DFT results

Mo5Co (Cmmm)
functional: MACE-MPA-0 (machine-learned potential)
ΔE_f: 0.13 eV per atom

CaCu₂ZnO₄ (Pmmm, orthorhombic)
functional: rev-vdW-DF2
ΔE_f: -1.39 eV per atom

Mo₂CrRuN₄ (P3̄m1, trigonal)
functional: r²SCAN+rVV10
ΔE_f: -0.32 eV per atom

MgRuPtIn (P4/mmm, tetragonal)
functional: PBEsol
ΔE_f: -0.25 eV per atom